formula & symmetry & case & method & remark & highest-frequency Γ mode without LO–TO splitting [cm-1] \\
\hline
V$_{4}$WFe & Cmmm, No. 65 & - & PBEsol & without LO-TO splitting & 336 \\
BeHgS$_{2}$ & P-4m2, No. 115 & - & LDA & without LO-TO splitting & 543 \\
SrCuAsF & P4/nmm & +3.38% shear strain between [100] and [001] & HSE06 & without LO-TO splitting & 285 \\
NbCo3Si4 & R3 & - & PET-OMat-S (machine-learned potential) & without LO-TO splitting & 425 \\
CoCu$_{4}$Sn & F-43m, No. 216 & - & PBEsol & not the ground state; without LO-TO splitting & 374 \\
Cd4SbAsCl2 & I-4 & - & r2SCAN & without LO-TO splitting & 231 \\
NaSrAt$_{3}$ & P6$_{3}$/mmc, No. 194 & pressure: 3 GPa & r2SCAN & without LO-TO splitting & 193 \\
CdHgSTe & R3m, No. 160 & ε$_{biax}$ = -3.6% in the (10-10) plane, all other strains zero & MACE-MPA-0 (machine-learned potential) & without LO-TO splitting & 274 \\
Ca$_{2}$LuWO$_{6}$ & C2/m, No. 12 & at the lattice parameters of Sr$_{2}$LuWO$_{6}$ & PBEsol & without LO-TO splitting & 733 \\
TiPdAu$_{2}$ & Pmmn, No. 59 & - & PBEsol & without LO-TO splitting & 221 \\
Ba$_{2}$HfOS$_{3}$ & Immm, No. 71 & - & MACE-MPA-0 (machine-learned potential) & without LO-TO splitting & 280 \\
Zr$_{5}$NbAu$_{2}$ & P-4m2, No. 115 & - & PET-OMat-S (machine-learned potential) & without LO-TO splitting & 236 \\
Ir$_{2}$Ni & Immm, No. 71 & - & r2SCAN & without LO-TO splitting & 218 \\
AuBe5-type ZrNi$_{5}$ & F-43m, No. 216 & - & r2SCAN & without LO-TO splitting & 399 \\
CsRbLi$_{4}$BiSb & Pmm2, No. 25 & - & vdW-DF2 & without LO-TO splitting & 364 \\
SnNiSb & F-43m, No. 216 & - & MACE-MPA-0 (machine-learned potential) & without LO-TO splitting & 133 \\
Sn4SiGe3 & Cm & +1% uniaxial strain along [001] & r2SCAN & without LO-TO splitting & 356 \\
Y$_{2}$ScInO & P4/mmm, No. 123 & - & r2SCAN & without LO-TO splitting & 395 \\
CuAl2-type Ta$_{2}$Ni & - & -3% equibiaxial strain in (001) & PET-MAD-S 1.6 (machine-learned potential) & without LO-TO splitting & 305 \\
WPt$_{3}$S$_{8}$ & P-3m1, No. 164 & - & GFN1-xTB (tight binding) & doubtful: it relaxed to a cell whose proportions differ from the given one's by over 8%; without LO-TO splitting & 327 \\
Ti$_{5}$TaAl$_{2}$C$_{4}$ & P-3m1, No. 164 & - & PBEsol & without LO-TO splitting & 672 \\
YP5 & P21/m & -0.8% uniaxial strain along [010] & HSE06 & without LO-TO splitting & 525 \\
Cs$_{2}$SeI$_{4}$ & I4/mmm, No. 139 & +1.5% equibiaxial strain in (001) & PBEsol & without LO-TO splitting & 151 \\
CsRbBi$_{2}$S$_{4}$ & C2, No. 5 & shear strain of +1.2% between the [100] and [010] directions & r2SCAN & without LO-TO splitting & 305 \\